Calculated properties

fcc Ir [Fm-3m], neutral C interstitial, 27-atom cell by LAK -> D(E) averaged from about 0.4 eV below to about 0.4 eV above EF 0.863 states/eV per atom
trigonal Ta2NbN3 [P3], neutral Nb monovacancy (3-fold site), 36-atom simulation cell by r2SCAN -> D(E) averaged from about 0.4 eV below to about 0.4 eV above EF 0.206 states/eV per atom
tetragonal Sn3CuO4 [P4mm] by rVV10 (remark: doubtful) -> D(E) averaged from about 0.4 eV below to about 0.4 eV above EF 0.192 states/eV per atom
pyrite-type PtSb2, neutral Pt on the Sb site, 24-atom simulation cell by PBEsol -> D(E) averaged from about 0.4 eV below to about 0.4 eV above EF 0.263 states/eV per atom
Mg4P2Se [P4/mmm], Sb substituting for Se, 1 in 4 by PBE -> D(E) averaged from about 0.4 eV below to about 0.4 eV above EF 0.491 states/eV per atom
tetragonal Ti2HfCN2 [I4/mmm], neutral Ti monovacancy, 30-atom simulation cell by r2SCAN -> D(E) averaged from about 0.4 eV below to about 0.4 eV above EF 0.270 states/eV per atom
1T-NbS2, neutral S self-interstitial, 27-atom supercell at +1% (0001) epitaxial strain by PBE+D3(BJ) -> D(E) averaged from about 0.4 eV below to about 0.4 eV above EF 0.436 states/eV per atom
orthorhombic TaNbAl6 [Cmmm], neutral Nb on the Ta site, 32-atom simulation cell by PBEsol -> D(E) averaged from about 0.4 eV below to about 0.4 eV above EF 0.163 states/eV per atom